Q: What does DFT-PBEsol give for ordered InP0.5As0.5 (F-43m) ((001) plane strained biaxially by -2.4%)?
A: The energy difference ΔE with respect to the unstrained lattice is 8.824 meV atom⁻¹ and the average in-plane stress (tensile positive) is -2.126 GPa.

Q: What does PET-MAD-S 1.6 (machine-learned potential) give for Cs2AgBiBr6 (Fm-3m) (-2.4% equibiaxial strain in (001), other strain components zero)?
A: The energy difference ΔE with respect to the unstrained lattice is 7.877 meV atom⁻¹ and the average in-plane stress (tensile positive) is -1.580 GPa.

Q: What does PET-OMat-S (machine-learned potential) give for GeSiCSn (R3m) ((0001) plane strained biaxially by -2%)?
A: The energy difference ΔE with respect to the unstrained lattice is 10.05 meV atom⁻¹ and the average in-plane stress (tensile positive) is -4.321 GPa.

Q: What does PET-MAD-S 1.6 (machine-learned potential) give for CaZrPd4Bi2 (R-3m) ((0001) plane strained biaxially by +1.5%)?
A: The energy difference ΔE with respect to the unstrained lattice is 4.538 meV atom⁻¹ and the average in-plane stress (tensile positive) is 2.333 GPa.